| formula | case | functional | remark | shortest bond length Ta-Cl [Å] | longest bond length Ta-Cl [Å] | shortest bond length Ta-O (to the surface) [Å] | longest bond length Ta-O (to the surface) [Å] | height above the adsorbate-free surface's top heavy atom [Å] |
|---|---|---|---|---|---|---|---|---|
| amorphous HfO2 surface at a coverage of 6.7 OH per nm² | Ta atom (in Cl4Ta; bonded to 4 Cl, and to 2 O of the surface) of the adsorbed product of the step O-H* + TaCl5 → O-TaCl4* + HCl, coverage 0.84 per nm² | r2SCAN+rVV10 | one small patch, and a learned potential made the glass; the product may have lower forms | 2.29 | 2.50 | 1.81 | 2.10 | 0.3 |